DFT results

Crystal & Space group & Method & Total magnetic moment per atom [Bohr magnetons per atom] \\
\hline
InPO4·H2O & P-1 & r2SCAN+rVV10 & 0.00 \\